Simulation summary

Calculations on a C atom (bonded to 3 H and C; 2.9 Å above the adsorbate-free surface's top heavy atom; one of 2 alike) of intact adsorbed SiH2(NEt2)2 on bare NiSi (010) substrate (Pnma axes, b < a, c) (surface coverage 0.44 nm⁻²) with PBEsol ΔSCF on r2SCAN+rVV10 geometries (remark: its lab check passed, but had no case like this; the thin slab distorts; the surface is metastable, as it has a lower form) yield a C 1s binding energy (referenced to the Fermi level, calibrated to one measured line) of 284.93 eV.
With PBEsol ΔSCF on r2SCAN+rVV10 geometries, we obtain for a C atom (bonded to 3 H and N; one of 8 alike) of intact adsorbed Sn(NMe2)4 on pristine GaN (10-10) facet (surface coverage 1.01 nm⁻²) (remark: its lab check passed, but had no case like this) a C 1s core-level binding energy (CLBE, from the surface's pre-adsorption vacuum level, aligned to one measured peak) of 290.81 eV.
With PBEsol ΔSCF on r2SCAN+rVV10 geometries, we obtain for a C atom (in C10H14InO4; bonded to O and 2 C; one of 4 alike) of the adsorbed product of the step O-H* + In(acac)3 → O-In(acac)2* + Hacac on hydroxylated (0001) surface of wurtzite ZnO with 5.6 bridging OH groups per nm² (surface coverage 0.92 nm⁻²) (remark: its lab check passed, but had no case like this; the slab has an unscreened polarization field; the slab's own field lowers the top's lines by roughly 0.2 eV against the substrate's; the product may have lower forms; less sure, as electrons probably drifted into a level that the hole pulls down) a C 1s core-level binding energy (CLBE, from the surface's pre-adsorption vacuum level, aligned to one measured peak) of 290.43 eV.
Calculations on a C atom (bonded to 2 H and 2 C; one of 2 alike) of intact adsorbed BuOH on hydroxylated anatase TiO2(001) surface (4.7 terminal OH/nm²) (surface coverage 0.78 nm⁻²) with PBEsol ΔSCF on r2SCAN+rVV10 geometries (remark: the real surface's full reconstruction is left out) yield a C 1s core-level binding energy (CLBE, from the surface's pre-adsorption vacuum level, aligned to one measured peak) of 290.32 eV.
Calculations on a C atom (bonded to 3 H and N; one of 6 alike) of intact adsorbed In(NMe2)3 on hydroxylated α-Al2O3(0001) slab carrying 15.3 bridging OH groups per square nanometer of surface (surface coverage 0.73 nm⁻²) with r2SCAN ΔSCF on r2SCAN+rVV10 geometries (remark: its lab check passed, but had no case like this) yield a C 1s core-level binding energy (CLBE, from the surface's pre-adsorption vacuum level, aligned to one measured peak) of 289.96 eV.
Calculations on a C atom (bonded to H and 2 C) of intact adsorbed acetylacetone (enol) on AlN(0001) with 3/4 ML of F (1 ML = one per top-layer Al atom) (surface coverage 1.00 nm⁻²) with PBEsol ΔSCF on r2SCAN+rVV10 geometries (remark: its lab check passed, but had no case like this; the slab has an unscreened polarization field; the slab's own field lowers the top's lines by roughly 0.55 eV against the substrate's; a bond of the surface opens) yield a C 1s core-level binding energy (CLBE, from the surface's pre-adsorption vacuum level, aligned to one measured peak) of 290.92 eV.
Calculations on a C atom (in CH3; bonded to 3 H, and to 3 W of the surface) of the adsorbed product of the step InMe3 → InMe2* + Me* on W(110)-(2×1)-O (θ = 1/2, 3-fold hollow sites) (surface coverage 0.88 nm⁻²) with RPBE ΔSCF on r2SCAN+rVV10 geometries (remark: its lab check passed, but had no case like this; the product may have lower forms) yield a C 1s binding energy (referenced to the Fermi level, calibrated to one measured line) of 284.02 eV.
Calculations on a C atom (in C8H13Pt; bonded to 3 H and C) of the adsorbed product of the step Pt(MeCp)Me3 → Pt(MeCp)Me2* + Me* on clean Al(111) (surface coverage 0.91 nm⁻²) with PBEsol ΔSCF on r2SCAN+rVV10 geometries (remark: its lab check passed, but had no case like this; the product may have lower forms; the hole is probably overscreened in this small cell; a charge-transfer final state, so the main line may lie higher) yield a C 1s binding energy (referenced to the Fermi level, calibrated to one measured line) of 285.60 eV.
Calculations on a C atom (bonded to 3 H and C; C-C 1.53 Å) of intact adsorbed ZnEt2 on fluorinated m-HfO2(001) with 7.6 bridging F/nm² (surface coverage 0.95 nm⁻²) with PBEsol ΔSCF on r2SCAN+rVV10 geometries (remark: its lab check passed, but had no case like this; one of several forms of this termination; the surface is metastable, as it has a lower form) yield a C 1s core-level binding energy (CLBE, from the surface's pre-adsorption vacuum level, aligned to one measured peak) of 290.07 eV.
With HSE06 ΔSCF on r2SCAN+rVV10 geometries, we obtain for a C atom (in C2H5; bonded to 2 H and C, and to Si of the surface) of reacted AlEt3 (split into C4H10AlF (with F from the slab, on F) and C2H5 (on Si)) on F/Si(100)-(2×1) (1 ML, one F per dimer atom) (surface coverage 0.85 nm⁻²) (remark: its lab check passed, but had no case like this; other products may be lower) a C 1s core-level binding energy (CLBE, from the surface's pre-adsorption vacuum level, aligned to one measured peak) of 289.99 eV.
With HSE06 ΔSCF on r2SCAN+rVV10 geometries, we obtain for a C atom (in C4H10Ga; bonded to 2 H, C and Ga; C-C 1.53 Å, C-Ga 1.99 Å) of the adsorbed product of the step O-H* + GaEt3 → O-GaEt2* + C2H6 on hydroxylated β-Ga2O3(010), with 5.8 terminal OH and 5.8 bridging OH per nm² (coverage 0.73 per nm²) (remark: its lab check passed, but had no case like this; the product may have lower forms) a C 1s core-level binding energy (CLBE, from the surface's pre-adsorption vacuum level, aligned to one measured peak) of 289.08 eV.
Calculations on a C atom (in CO; bonded to O, and to 3 Co of the surface) of the adsorbed product of the step Mo(CO)6 → Mo(CO)5* + CO* on clean Co(0001) (surface coverage 1.19 nm⁻²) with PBEsol ΔSCF on r2SCAN+rVV10 geometries (remark: its lab check passed, but had no case like this; the product may have lower forms) yield a C 1s binding energy (referenced to the Fermi level, calibrated to one measured line) of 285.33 eV.
Calculations on a C atom (in CO; bonded to O, and to 3 Pd of the surface) of the adsorbed product of the step CoCp(CO)2 → Co(C5H5)(CO)* + CO* on clean Pd(111) (surface coverage 0.95 nm⁻²) with RPBE ΔSCF on r2SCAN+rVV10 geometries (remark: its lab check passed, but had no case like this; may be in another magnetic state; the product may have lower forms) yield a C 1s binding energy (referenced to the Fermi level, calibrated to one measured line) of 285.54 eV.
Calculations on a C atom (bonded to 3 H and Si) of intact adsorbed SiMeCl3 on bare Ru(0001) (coverage 0.99 per nm²) with RPBE ΔSCF on r2SCAN+rVV10 geometries (remark: its lab check passed, but had no case like this; at best metastable, as a reacted form is lower) yield a C 1s binding energy (referenced to the Fermi level, calibrated to one measured line) of 284.74 eV.
Calculations on a C atom (in C3H8O3V; bonded to H, O and 2 C) of the adsorbed product of the step O-VO(OiPr)2* + H2O → O-VO(OH)(OiPr)* + iPrOH (earlier: VO(OiPr)3 binds at O-H and loses OiPr as iPrOH) on α-cristobalite SiO2 (101) with silanol number α_OH = 4.9 nm⁻² (single silanols) (surface coverage 0.61 nm⁻²) with HSE06 ΔSCF on r2SCAN+rVV10 geometries (remark: its lab check passed, but had no case like this; the product may have lower forms) yield a C 1s core-level binding energy (CLBE, from the surface's pre-adsorption vacuum level, aligned to one measured peak) of 292.25 eV.
Calculations on a C atom (in C5H2F6O2; bonded to O and 2 C) of reacted hexafluoroacetylacetone (enol) (inserted into a surface Ge-Si bond) on Si0.5Ge0.5(100) surface with OH bound to the Si atom and H to the Ge atom of each dimer, on alternating sides of the row (surface coverage 0.82 nm⁻²) with r2SCAN ΔSCF on r2SCAN+rVV10 geometries (remark: its lab check passed, but had no case like this; one random arrangement of the alloy; other products may be lower; less sure, as electrons probably drifted into a level that the hole pulls down) yield a C 1s core-level binding energy (CLBE, from the surface's pre-adsorption vacuum level, aligned to one measured peak) of 291.07 eV.
Calculations on a C atom (bonded to H and 2 C, and to 3 Mo of the surface) of intact adsorbed RuCp2 on clean Mo(110) (surface coverage 0.89 nm⁻²) with PBEsol ΔSCF on r2SCAN+rVV10 geometries (remark: its lab check passed, but had no case like this; partly dissociated, with a bond stretched by over 18%) yield a C 1s binding energy (referenced to the Fermi level, calibrated to one measured line) of 284.56 eV.
Calculations on a C atom (bonded to 3 H and N; one of 8 alike) of intact adsorbed Ta(NMe2)5 on bare C54-phase TiSi2(001) (surface coverage 0.64 nm⁻²) with PBEsol ΔSCF on r2SCAN+rVV10 geometries (remark: its lab check passed, but had no case like this; the thin slab distorts; the surface is metastable, as it has a lower form; at best metastable, as a reacted form is lower; the hole is probably overscreened in this small cell) yield a C 1s binding energy (referenced to the Fermi level, calibrated to one measured line) of 285.70 eV.
Calculations on a C atom (bonded to 3 C and Hf; one of 2 alike) of intact adsorbed Hf(MeCp)2Me(OMe) on hydroxylated monoclinic ZrO2(-111) surface (4.5 bridging OH/nm²) (surface coverage 0.75 nm⁻²) with r2SCAN ΔSCF on r2SCAN+rVV10 geometries (remark: its lab check passed, but had no case like this) yield a C 1s core-level binding energy (CLBE, from the surface's pre-adsorption vacuum level, aligned to one measured peak) of 289.36 eV.
Calculations on a C atom (bonded to H and 2 C, and to Mg of the surface) of intact adsorbed hexafluoroacetylacetone (enol) on pristine MgO (100) facet (surface coverage 0.71 nm⁻²) with PBEsol ΔSCF on r2SCAN+rVV10 geometries (remark: its lab check passed, but had no case like this; at best metastable, as a reacted form is lower; a bond of the surface opens) yield a C 1s core-level binding energy (CLBE, from the surface's pre-adsorption vacuum level, aligned to one measured peak) of 288.68 eV.
Calculations on a C atom (in C2H5; bonded to 3 H and C; one of 2 alike) of the adsorbed product of the step ZnEt* → Zn* + Et* (earlier: ZnEt2 dissociates at its bond to Et) on pristine TiN (100) facet (surface coverage 0.86 nm⁻²) with PBEsol ΔSCF on r2SCAN+rVV10 geometries (remark: its lab check passed, but had no case like this; the product may have lower forms) yield a C 1s binding energy (referenced to the Fermi level, calibrated to one measured line) of 284.89 eV.
Calculations on a surface C atom (bonded to 3 C, and to Hf of the adsorbate; 0.1 Å above the adsorbate-free surface's top heavy atom) beside the adsorbed product of the step C-H* + HfCl4 → C-HfCl3* + HCl on diamond(111), with one H on each top C atom (coverage 1.14 per nm²) with r2SCAN ΔSCF on r2SCAN+rVV10 geometries (remark: its lab check passed, but had no case like this; the product may have lower forms) yield a C 1s core-level binding energy (CLBE, from the surface's pre-adsorption vacuum level, aligned to one measured peak) of 287.39 eV, a ΔBE(C 1s) vs. the substrate peak of -0.81 eV, a C 1s XPS shift due to initial-state effects, measured from the substrate's own peak of -0.55 eV and a C 1s final-state shift vs. the substrate line of -0.26 eV.
Calculations on a C atom (in C6H5CoO; bonded to H, 2 C and Co; one of 5 alike) of the adsorbed product of the step CoCp(CO)2 → Co(C5H5)(CO)* + CO* on clean Ni(111) (surface coverage 1.20 nm⁻²) with RPBE ΔSCF on r2SCAN+rVV10 geometries (remark: its lab check passed, but had no case like this; the product may have lower forms) yield a C 1s binding energy (referenced to the Fermi level, calibrated to one measured line) of 284.04 eV.
Calculations on a C atom (in C2H6In; bonded to 3 H and In; C-In 2.17 Å) of reacted InMe3 (split into C2H6In (on In and P) and CH3 (on P)) on pristine InP (110) facet (surface coverage 0.68 nm⁻²) with HSE06 ΔSCF on r2SCAN+rVV10 geometries (remark: its lab check passed, but had no case like this; other products may be lower) yield a C 1s core-level binding energy (CLBE, from the surface's pre-adsorption vacuum level, aligned to one measured peak) of 287.96 eV.
With PBEsol ΔSCF on r2SCAN+rVV10 geometries, we obtain for a C atom (bonded to H, N and C; one of 2 alike) of intact adsorbed pyridine on amorphous Ta2O5 with 4.7 OH per nm² (coverage 0.79 per nm²) (remark: its lab check passed, but had no case like this; one small patch, and a learned potential made the glass; the surface is metastable, as it has a lower form) a C 1s core-level binding energy (CLBE, from the surface's pre-adsorption vacuum level, aligned to one measured peak) of 290.42 eV.
Calculations on a C atom (in C2H5; bonded to 2 H and C, and to Si of the surface) of reacted C2H6 (split into C2H5 (on Si) and H (on N)) on clean β-Si3N4(0001) surface (surface coverage 0.67 nm⁻²) with HSE06 ΔSCF on r2SCAN+rVV10 geometries (remark: its lab check passed, but had no case like this; the surface is metastable, as it has a lower form; other products may be lower) yield a C 1s core-level binding energy (CLBE, from the surface's pre-adsorption vacuum level, aligned to one measured peak) of 289.15 eV.
Calculations on a C atom (in C8H20N2Si; bonded to 3 H and C; one of 4 alike) of reacted SiH2(NEt2)2 (split into C8H20N2Si (on Ir) and 2 × H (on Ir)) on clean Ir(111) (surface coverage 0.63 nm⁻²) with PBEsol ΔSCF on r2SCAN+rVV10 geometries (remark: its lab check passed, but had no case like this; other products may be lower; a charge-transfer final state, so the main line may lie higher) yield a C 1s binding energy (referenced to the Fermi level, calibrated to one measured line) of 284.75 eV.
With PBEsol ΔSCF on r2SCAN+rVV10 geometries, we obtain for a C atom (bonded to 3 H and N; one of 3 alike) of intact adsorbed AlH3(NMe3) on bare Rh(111) (coverage 1.01 per nm²) (remark: its lab check passed, but had no case like this; partly dissociated, with a bond stretched by over 18%; the hole is probably overscreened in this small cell; a charge-transfer final state, so the main line may lie higher) a C 1s binding energy (referenced to the Fermi level, calibrated to one measured line) of 287.39 eV.
With r2SCAN ΔSCF on r2SCAN+rVV10 geometries, we obtain for a C atom (in C2H5O; bonded to 3 H and C) of reacted EtOH (split into C2H5O (on Y) and H (on O)) on bare bixbyite Y2O3(111) (coverage 0.52 per nm²) (remark: its lab check passed, but had no case like this; other products may be lower) a C 1s core-level binding energy (CLBE, from the surface's pre-adsorption vacuum level, aligned to one measured peak) of 290.19 eV.
With r2SCAN ΔSCF on r2SCAN+rVV10 geometries, we obtain for a C atom (bonded to O and 2 C) of intact adsorbed hexafluoroacetylacetone (enol) on bare In0.5Ga0.5As(110) (coverage 0.69 per nm²) (remark: its lab check passed, but had no case like this; the alloy is an ordered stand-in; less sure, as electrons probably drifted into a level that the hole pulls down) a C 1s core-level binding energy (CLBE, from the surface's pre-adsorption vacuum level, aligned to one measured peak) of 291.00 eV.